TaMoNiPt in Pmmm, no. 47 | PET-OMat-S (machine-learned potential) | bulk modulus: 230 GPa
SrPdMg in P-6m2, no. 187 | PBEsol | bulk modulus: 41 GPa
Zr3PdAl3Si2 in P-62m, no. 189 | PBEsol | bulk modulus: 142 GPa
La2Ru4ZnSi3 in P-4m2, no. 115 | PBEsol | bulk modulus: 154 GPa
Ti3FeAl4 in P4/mmm, no. 123 | r2SCAN | bulk modulus: 132 GPa
Zr3PtCu2Al3 in P-62m, no. 189 | EAM (force field) (remark: doubtful: it relaxed to a cell whose proportions differ from the given one's by over 8%) | bulk modulus: 112 GPa
Be4IrIn in F-43m | PET-OMAD-S (machine-learned potential) | bulk modulus: 161 GPa
CaInP in P3m1, no. 156 | PBEsol | bulk modulus: 45 GPa